First-principles data

## Ga₄Sb₂O₉ [#55]
r2SCAN results
electron effective mass along a: 0.51 m_0
c-axis electron effective mass: 0.60 m_0
electron effective mass me* along the b direction: 1.4 m_0

## C17H19IN2O [P-1]
r²SCAN+rVV10 results
me* (22° from [11̄1̄]): 1.4 m_0
me* (16° from [111̄]): 3.2 m_0
me* (13° from [11̄1]): 16 m_0

## CdGa₄Sb₄Se [#160]
r²SCAN+rVV10 results
me* in the ab plane: 0.045 m_0
c-axis electron effective mass: 0.055 m_0

## KLiHfCl₆ [#163]
r²SCAN+rVV10 results
me* in the ab plane: 18 m_0
c-axis electron effective mass: 15 m_0

## Sr₅Fe₄WO₁₅ [#12]
r²SCAN+U results
me* (16° from [100]): 0.56 m_0
electron effective mass me* along the b direction: 0.61 m_0
electron m* at 16° relative to the a–b plane normal: 1.5 m_0

## TeS [#19]
r²SCAN+rVV10 results
c-axis electron effective mass: 0.31 m_0
electron effective mass along a: 1.3 m_0
electron effective mass me* along the b direction: 7.1 m_0

## Si₅O(PO₄)₆ [#148]
r2SCAN results
me* in the ab plane: 0.54 m_0
c-axis electron effective mass: 0.58 m_0

## Cs₂HgH₂Br₆ [#12]
r²SCAN+rVV10 results
electron effective mass me* along the b direction: 0.35 m_0
electron m* at 10° relative to the a–b plane normal: 0.56 m_0
me* (10° from [100]): 0.70 m_0